Crystal & System & Functional & Remark & Result \\
\hline
bare β-Si3N4(0001) & surface Si atom (bonded to 3 N, and to O of the adsorbate; 1.6 Å below the adsorbate-free surface's top heavy atom) beside adsorbed atomic O, coverage 0.67 per nm² & r2SCAN ΔSCF on r2SCAN+rVV10 geometries & its lab check passed, but had no case like this; the surface is metastable, as it has a lower form; a bond of the surface opens & core-level Si 2p3/2 binding energy (from the vacuum level of the adsorbate-free surface, calibrated to one measured line) 107.49 eV; core-level Si 2p3/2 binding-energy shift (relative to the substrate's own line) 0.68 eV; initial-state part of the Si 2p3/2 shift (relative to the substrate's own line) 0.54 eV; final-state (screening) part of the Si 2p3/2 shift (relative to the substrate's own line) 0.14 eV \\
H/Si0.5Ge0.5(100)-(2×1) with two H per dimer, one on each atom & surface Si atom (bonded to 2 Si and Ge, and to O of the adsorbate; 1.0 Å below the adsorbate-free surface's top heavy atom) beside reacted MoO2Cl2 (split into Cl2HMoO (with H from the slab, on Ge) and O (on Si)), coverage 0.82 per nm² & r2SCAN ΔSCF on r2SCAN+rVV10 geometries & its lab check passed, but had no case like this; one random arrangement of the alloy; other products may be lower & core-level Si 2p3/2 binding energy (from the vacuum level of the adsorbate-free surface, calibrated to one measured line) 104.65 eV; core-level Si 2p3/2 binding-energy shift (relative to the substrate's own line) 0.69 eV; initial-state part of the Si 2p3/2 shift (relative to the substrate's own line) 0.24 eV; final-state (screening) part of the Si 2p3/2 shift (relative to the substrate's own line) 0.45 eV \\
dried non-crystalline SiO2 with strained, surface-exposed Si and free OH at an areal density of 1.4 nm⁻² & surface Si atom (bonded to 4 O, and to S of the adsorbate; 1.5 Å below the adsorbate-free surface's top heavy atom) beside intact adsorbed PhSH, coverage 0.69 per nm² & r2SCAN ΔSCF on r2SCAN+rVV10 geometries & its lab check passed, but had no case like this; one small patch, and a learned potential made the glass; the surface is metastable, as it has a lower form & core-level Si 2p3/2 binding energy (from the vacuum level of the adsorbate-free surface, calibrated to one measured line) 109.20 eV; core-level Si 2p3/2 binding-energy shift (relative to the substrate's own line) 0.39 eV; initial-state part of the Si 2p3/2 shift (relative to the substrate's own line) 0.89 eV; final-state (screening) part of the Si 2p3/2 shift (relative to the substrate's own line) -0.50 eV \\
pristine (0001) facet of α-phase Al2O3 & Si atom (bonded to 4 O) of intact adsorbed Si(OEt)4, coverage 0.73 per nm² & HSE06 ΔSCF on r2SCAN+rVV10 geometries & its lab check passed, but had no case like this & core-level Si 2p3/2 binding energy (from the vacuum level of the adsorbate-free surface, calibrated to one measured line) 108.40 eV \\
clean Si(100)-p(2×2) with buckled dimers & Si atom (in C6H15O3Si; bonded to H and 3 O) of reacted Si(OEt)4 (split into C6H15O3Si (on Si) and C2H5O (on Si)), coverage 0.85 per nm² & PBEsol ΔSCF on r2SCAN+rVV10 geometries & its lab check passed, but had no case like this; other products may be lower & core-level Si 2p3/2 binding energy (from the vacuum level of the adsorbate-free surface, calibrated to one measured line) 107.91 eV; core-level Si 2p3/2 binding-energy shift (relative to the substrate's own line) 3.57 eV \\
clean NiSi(010) (Pnma setting, b the shortest axis) & surface Si atom (bonded to 4 Ni and Si, and to Cl of the adsorbate; level with the adsorbate-free surface's top heavy atom) beside intact adsorbed BCl3, coverage 0.89 per nm² & RPBE ΔSCF on r2SCAN+rVV10 geometries & its lab check passed, but had no case like this; the thin slab distorts; the surface is metastable, as it has a lower form; at best metastable, as a reacted form is lower & core-level Si 2p3/2 binding energy (from the Fermi level, calibrated to one measured line) 99.94 eV; core-level Si 2p3/2 binding-energy shift (relative to the substrate's own line) 0.26 eV \\
bare CoSi2(111), ending in a Si-Co-Si trilayer & surface Si atom (bonded to 3 Co and 3 Si, and to Cl of the adsorbate; 0.1 Å below the adsorbate-free surface's top heavy atom) beside reacted SiMe2Cl2 (split into C2H6ClSi (on Co) and Cl (on Co and Si)), coverage 0.91 per nm² & r2SCAN ΔSCF on r2SCAN+rVV10 geometries & its lab check passed, but had no case like this; other products may be lower & core-level Si 2p3/2 binding energy (from the Fermi level, calibrated to one measured line) 99.51 eV; core-level Si 2p3/2 binding-energy shift (relative to the substrate's own line) 0.12 eV; initial-state part of the Si 2p3/2 shift (relative to the substrate's own line) 0.24 eV; final-state (screening) part of the Si 2p3/2 shift (relative to the substrate's own line) -0.12 eV \\
Ir(111) with one fcc-bound O atom per four top-layer Ir atoms (2×2 periodicity) & Si atom (bonded to 2 F, and to O and Ir of the surface) of intact adsorbed SiF2, coverage 0.98 per nm² & PBEsol ΔSCF on r2SCAN+rVV10 geometries & its lab check passed, but had no case like this; a bond of the surface opens & core-level Si 2p3/2 binding energy (from the Fermi level, calibrated to one measured line) 100.50 eV \\
TiSi2(001) (Strukturbericht C54, clean surface) & surface Si atom (bonded to 4 Ti and 2 Si, and to Si of the adsorbate; level with the adsorbate-free surface's top heavy atom) beside reacted Si2H6 (split into 2 × SiH3 (on Si and Ti)), coverage 0.64 per nm² & RPBE ΔSCF on r2SCAN+rVV10 geometries & its lab check passed, but had no case like this; the thin slab distorts; the surface is metastable, as it has a lower form; other products may be lower & core-level Si 2p3/2 binding energy (from the Fermi level, calibrated to one measured line) 99.29 eV; core-level Si 2p3/2 binding-energy shift (relative to the substrate's own line) 0.22 eV \\
Mo(110), with half a layer of O in threefold hollows (2×1) & Si atom (in C3H9Si; bonded to 3 C, and to O of the surface) of reacted SiMe3(OMe) (split into C3H9Si (on O) and CH3O (on Mo)), coverage 0.89 per nm² & r2SCAN ΔSCF on r2SCAN+rVV10 geometries & its lab check passed, but had no case like this; other products may be lower & core-level Si 2p3/2 binding energy (from the Fermi level, calibrated to one measured line) 101.10 eV \\
gaseous trimethoxy(propyl)silane (Si(nPr)(OMe)3) & Si atom (bonded to 3 O and C), isolated molecule & r2SCAN ΔSCF on r2SCAN+rVV10 geometries & - & core-level Si 2p3/2 binding energy (from the vacuum level, calibrated to one measured line) 107.13 eV; core-level Si 2p3/2 binding-energy shift (relative to Si bonded to 4 H in gaseous SiH4) 0.03 eV; initial-state part of the Si 2p3/2 shift (relative to Si bonded to 4 H in gaseous SiH4) 0.33 eV; final-state (screening) part of the Si 2p3/2 shift (relative to Si bonded to 4 H in gaseous SiH4) -0.30 eV \\
bare monoclinic HfO2(-111) & Si atom (in C3H9Si; bonded to 3 C, and to O of the surface) of reacted SiMe3(NHSiMe3) (split into C3H9Si (on O) and C3H10NSi (on Hf)), coverage 0.76 per nm² & r2SCAN ΔSCF on r2SCAN+rVV10 geometries & its lab check passed, but had no case like this; other products may be lower & core-level Si 2p3/2 binding energy (from the vacuum level of the adsorbate-free surface, calibrated to one measured line) 106.16 eV \\
clean (110) surface of RuAl & Si atom (bonded to 4 F, and to 2 Ru of the surface) of intact adsorbed SiF4, coverage 1.00 per nm² & r2SCAN ΔSCF on r2SCAN+rVV10 geometries & its lab check passed, but had no case like this; partly dissociated, with a bond stretched by over 18%; at best metastable, as a reacted form is lower & core-level Si 2p3/2 binding energy (from the Fermi level, calibrated to one measured line) 101.87 eV \\
gaseous neopentasilane (Si5H12) & Si atom (bonded to 4 Si), isolated molecule & RPBE ΔSCF on r2SCAN+rVV10 geometries & - & core-level Si 2p3/2 binding energy (from the vacuum level, calibrated to one measured line) 105.55 eV; core-level Si 2p3/2 binding-energy shift (relative to Si bonded to 4 H in gaseous SiH4) -1.55 eV \\
bare AlN(10-10) & Si atom (bonded to 2 H and 2 Cl) of intact adsorbed SiH2Cl2, coverage 1.08 per nm² & r2SCAN ΔSCF on r2SCAN+rVV10 geometries & its lab check passed, but had no case like this; at best metastable, as a reacted form is lower; less sure, as electrons probably drifted into a level that the hole pulls down & core-level Si 2p3/2 binding energy (from the vacuum level of the adsorbate-free surface, calibrated to one measured line) 108.45 eV \\
clean Ru(0001) & Si atom (in C5H16NSi2; bonded to N and 2 C, and to Ru of the surface) of reacted SiMe3(NHSiMe3) (split into C5H16NSi2 (on Ru) and CH3 (on Ru)), coverage 0.99 per nm² & PBEsol ΔSCF on r2SCAN+rVV10 geometries & its lab check passed, but had no case like this; other products may be lower & core-level Si 2p3/2 binding energy (from the Fermi level, calibrated to one measured line) 100.13 eV \\
clean Co(0001) & Si atom (in C6H18N3Si; bonded to 3 N, and to 3 Co of the surface) of reacted SiH(NMe2)3 (split into C6H18N3Si (on Co) and H (on Co)), coverage 1.19 per nm² & r2SCAN ΔSCF on r2SCAN+rVV10 geometries & its lab check passed, but had no case like this; other products may be lower & core-level Si 2p3/2 binding energy (from the Fermi level, calibrated to one measured line) 100.61 eV \\
gaseous trichloro(methyl)silane (SiMeCl3) & Si atom (bonded to C and 3 Cl), isolated molecule & HSE06 ΔSCF on r2SCAN+rVV10 geometries & - & core-level Si 2p3/2 binding energy (from the vacuum level, calibrated to one measured line) 109.22 eV; core-level Si 2p3/2 binding-energy shift (relative to Si bonded to 4 H in gaseous SiH4) 2.12 eV \\
clean W(110) & Si atom (bonded to O and 3 C) of intact adsorbed SiMe3(OMe), coverage 0.88 per nm² & r2SCAN ΔSCF on r2SCAN+rVV10 geometries & its lab check passed, but had no case like this; the hole is probably overscreened in this small cell & core-level Si 2p3/2 binding energy (from the Fermi level, calibrated to one measured line) 101.64 eV \\
OH-terminated amorphous InGaZnO4 (6.9 OH nm⁻²) & Si atom (bonded to 4 Cl, and to 2 O of the surface) of intact adsorbed SiCl4, coverage 0.86 per nm² & r2SCAN ΔSCF on r2SCAN+rVV10 geometries & its lab check passed, but had no case like this; one small patch, and a learned potential made the glass; the surface is metastable, as it has a lower form; at best metastable, as a reacted form is lower & core-level Si 2p3/2 binding energy (from the vacuum level of the adsorbate-free surface, calibrated to one measured line) 108.29 eV \\